First-principles data

When Sn2GeO6 (P42/mnm) is calculated with r2SCAN, the calculated band-gap energy is 1.82 eV.